DFT results

We ran r2SCAN+U on W9PoO30 (P-1) and found that its formation energy is -2.03 eV per atom.